Q: What does LAK give for O on C's site in a stack of amorphous HfO2 between Ti3AlC(001) electrodes (2.0 Å inside the electrode from interface 1, at a site bonded to 6 Ti, 7.2×10¹³ per cm²) (remark: one site in one model; not checked against measurements)?
A: The formation energy at the electrode's Fermi level (against O2 molecules and graphite) is -3.31 eV.

Q: What does HSE06 give for O_i in the Mo(110)-electrode/amorphous Al2O3/Mo(110)-electrode stack with 6.2 nm⁻² of excess O (interface 2, 1.1 Å from the electrode's surface plane, 8.9×10¹³ /cm²) (remark: one site in one model; not checked against measurements)?
A: The E_form (EF = electrode Fermi level, μ referenced to molecular O2) is -3.90 eV.